When ThSe2Br2 [C2/m, No. 12] is calculated with r2SCAN+rVV10, the CBM effective mass is 0.63 m0. We ran r²SCAN on PtScCa [Pnma, No. 62] and found that its Fermi-level density of states g(E_F) in the presence of SOC is 0.83 per eV per atom and its cohesive energy with SOC is 4.68 eV atom⁻¹.